First-principles data

- GaN(0001) with θ(Cl) = 3/4 ML, 1 ML being one per top Ga, one impact of a neutral 15 eV Ar atom, incident along the normal, aimed at a point 0.1 Å from the highest atom, which is Cl, on a line that passes 0.13 Å from Cl 2.1 Å above the top and 0.40 Å from Ga at the top, slab at 0 K: r²SCAN molecular dynamics (remark: the total energy wasn't well conserved; one trajectory, not a mean) energy of the most energetic N recoil in the target 0.68 eV, energy of the most energetic Ga recoil in the target 8.68 eV, energy of the most energetic Cl recoil in the target 5.33 eV